hydroxylated rutile SnO2(110), with 4.7 terminal OH and 4.7 bridging OH per nm², after replacing 4.7 OH per nm² by Cl, reaction OH(surface) + 1/2 Cl2(g) → Cl(surface) + 1/2 O2(g) + 1/2 H2(g), cell area 1.29 nm²
functional: rev-vdW-DF2//r²SCAN+rVV10
remark: not checked against measurements; sensitive to the slab's thickness
mean reaction energy (from zero up to this coverage): 1.31 eV

restructured surface of fluorine-containing amorphous HfO<sub>2</sub> following exchange of 0.8 oxygen atoms per nm² for 2 F apiece, reaction O(surface) + 2 HF(g) → 2 F(surface) + H2O(g), cell area 1.20 nm²
functional: rev-vdW-DF2//r²SCAN+rVV10
remark: not checked against measurements; one patch of a glass that a learned potential made
mean reaction energy (from zero up to this coverage): -1.29 eV